Computed values

Task: estimate the an optimally tuned hybrid (PBE-based) result for cubic K2LiAlF6 (Fm-3m).
Answer: calculated excess of the least direct gap over the band gap, by the optimally tuned hybrid 0.00 eV, tuned share of exact exchange at short range 46.7 % and spread of the Wannier function that it's tuned on 0.68 Å²

Task: estimate the r2SCAN+rVV10 result for Cl5 Pb1 Y1 (P6$_3$/mmc, #194).
Answer: formation energy -2.04 eV per atom